First-principles data

With r²SCAN+U, we obtain for Ni18MnO20 in I4/mmm (remark: without scattering by spins) an average κL at 300 K without isotope scattering (r2SCAN+U, phonon BTE) of 18.97 W m-1 K-1.